First-principles data

formula  space group  case  functional  remark  calculated band gap E$_{g}$ [eV]  measured
Zn2(CO3)S  Pna21  -  r2SCAN+rVV10  -  3.84  -
Ge$_{2}$RuO$_{6}$  P$\bar{3}$1m, no. 162  -  HSE06  -  1.49  -
CsSb  P21/c  -  HSE06  -  1.11  CsSb (P212121): band gap 0.8 eV
Ag$_{7}$Zn$_{7}$Fe$_{3}$GaO$_{3}$F$_{27}$  P3, no. 143  -  r2SCAN  -  1.24  -
Cu$_{3}$VO$_{6}$  P$\bar{1}$, no. 2  -  r2SCAN  -  0.42  -
Th2HfO6  Pbcn  -  HSE06  -  6.46  -
ScFe$_{3}$C  Pm$\bar{3}$m, no. 221  -  r2SCAN  -  0.00  -
In2SiF6  Fm-3m  -  HSE06  -  4.58  -
Cs$_{2}$SbICl$_{5}$  P4/mmm, no. 123  -  HSEsol  -  0.85  -
AgGaSnO$_{2}$  P1, no. 1  -  r2SCAN+rVV10  -  0.00  -
Sb$_{2}$Si$_{3}$S$_{6}$  P$\bar{1}$, no. 2  -  r2SCAN+rVV10  -  1.38  -
TiPt3Rb2I6Cl6  P-1  start: HSE06  GW (G0W0 from HSE06)  -  2.48  -
AgZn$_{2}$AlTe$_{4}$  I$\bar{4}$2m, no. 121  -  HSE06  -  2.08  -
YB$_{3}$O$_{6}$  Ibam, no. 72  -  HSE06  -  6.93  -
Si$_{2}$Se$_{3}$  P$\bar{3}$, no. 147  -  r2SCAN+rVV10  -  2.61  -
Mn2VS3  R-3m  -  r2SCAN+rVV10  -  1.08  -
Sn$_{2}$ClF$_{3}$  P2$_{1}$3, no. 198  -  an optimally tuned hybrid with spin-orbit coupling  -  5.60  -
Zr$_{6}$NS$_{5}$O$_{21}$F$_{15}$  P1, no. 1  start: HSE06  GW (G0W0 from HSE06)  -  5.78  -
Cu2Ni4Se5  P63/mmc  -  r2SCAN+rVV10  -  0.10  -
WO$_{3}$  P6$_{3}$cm, no. 185  -  HSEsol  -  3.31  WO3 (P21/c): band gap 2.8 eV (n-type)
Pr$_{3}$Ru$_{2}$O$_{8}$  P4/mmm, no. 123  -  r2SCAN  4f levels left out  0.25  -
BiRh3S6  P21/c  -  r2SCAN+rVV10  without spin-orbit coupling  0.07  -
Fe$_{2}$F$_{5}$  C2/c, no. 15  -  r2SCAN+U  -  1.43  -
Mo$_{3}$BN$_{5}$  Cm, no. 8  -  r2SCAN  -  0.00  -
LiO$_{2}$  Cccm, no. 66  -  HSE06  -  2.46  -
Mo$_{2}$O$_{3}$  R$\bar{3}$c, no. 167  -  r2SCANh  -  0.20  -
SrCuS$_{2}$O$_{6}$  P$\bar{1}$, no. 2  -  HSE06  -  1.96  -
LaMnAlO4  P1  -  r2SCAN+U  -  0.90  -
CdBe$_{2}$O$_{3}$  C2/c, no. 15  -  r2SCAN  -  0.50  -
HoD3-type TbH$_{3}$  -  -  HSE06  4f levels left out  0.28  -
RuIr$_{3}$  Pm$\bar{3}$m, no. 221  -  r2SCAN  -  0.00  -
PdTiO$_{2}$  Pmm2, no. 25  -  r2SCAN+U  -  0.00  -